compound  space group  case  functional  remark  result
cubic ZrScAl6  No. 225  -  r²SCAN+rVV10  -  density of states within about 0.4 eV of the Fermi level 0.319 states/eV per atom
tetragonal Co2PdAl3  No. 123  -  DFT (LDA)  -  density of states within about 0.4 eV of the Fermi level 0.442 states/eV per atom
hexagonal SrAu3Zn2  No. 191  Li_Zn defect, 16.7% Li substitution  BEEF-vdW  -  density of states within about 0.4 eV of the Fermi level 0.391 states/eV per atom
tetragonal Ba2AgZn4Ge3  No. 115  V_Ag⁰ defect, calculated in a cell of 40 atoms  r²SCAN+SOC  -  density of states within about 0.4 eV of the Fermi level 0.279 states/eV per atom
tetragonal ordered SrGa0.5Al3.5  No. 115  Sn_Ga defect, site fraction 1/4  DFT-PBEsol  -  density of states within about 0.4 eV of the Fermi level 0.288 states/eV per atom
hexagonal Ta4AlC3  No. 194  -  rSCAN  -  density of states within about 0.4 eV of the Fermi level 0.312 states/eV per atom
rhombohedral RhBiS2  No. 166  Rh_Bi⁰ defect, calculated in a cell of 28 atoms  DFT-PBEsol  -  density of states within about 0.4 eV of the Fermi level 0.289 states/eV per atom
triclinic Ta2Au  No. 2  -  DFT-PBEsol  doubtful: it relaxed to a cell whose proportions differ from the given one's by over 8%  density of states within about 0.4 eV of the Fermi level 0.793 states/eV per atom
hexagonal ZrNb2N3  No. 187  Nb_Zr⁰ defect, calculated in a cell of 48 atoms  r²SCAN+rVV10  -  density of states within about 0.4 eV of the Fermi level 0.291 states/eV per atom
hexagonal Ti3IrPdIn3  No. 174  Mn_Ti defect, site fraction 1/9  HSE12  doubtful: the cells may be in different spin or electronic states, so their differences needn't come from the stated change  density of states within about 0.4 eV of the Fermi level 0.338 states/eV per atom; spin polarisation near the Fermi level -0.43 %; net spin moment of the cell 4.503 μB
Pt3GaO8  R-3m  -  rVV10  -  density of states within about 0.4 eV of the Fermi level 0.636 states/eV per atom
trigonal AgCu3Al6  No. 156  Pd_Cu defect (site 1 of 3), site fraction 1/12  optB88-vdW  -  density of states within about 0.4 eV of the Fermi level 0.281 states/eV per atom
TiAl3-type TaPd3  -  -  DFT-PBEsol  -  density of states within about 0.4 eV of the Fermi level 0.389 states/eV per atom
rhombohedral Au5Sn  No. 155  Y_Au defect (next to 10 Au and 2 Sn), site fraction 1/20  DFT-HSE06  -  density of states within about 0.4 eV of the Fermi level 0.267 states/eV per atom
orthorhombic Pd4SiP  No. 70  -  LAK  -  density of states within about 0.4 eV of the Fermi level 0.523 states/eV per atom
tetragonal NbVAl2  No. 123  -  DFT-HSE06  -  density of states within about 0.4 eV of the Fermi level 0.476 states/eV per atom